{"compound": "SiO2 on Si(110)", "system": "Si atom (bonded to 1 O at 1.65 Å and 3 Si at 2.35 to 2.39 Å; 1.0 Å into the Si from the interface) in a stack", "method": "PBEsol ΔSCF on HSE06 geometries", "remark": "atoms' shifts narrowly missed their lab check; one small model of the interface; the frozen core made Si's shifts 12% too large in test molecules", "core-level Si 2p binding-energy shift (relative to the mean line inside the Si) [eV]": 0.74, "initial-state part of the Si 2p shift (relative to the mean line inside the Si) [eV]": 0.37, "final-state (screening) part of the Si 2p shift (relative to the mean line inside the Si) [eV]": 0.37}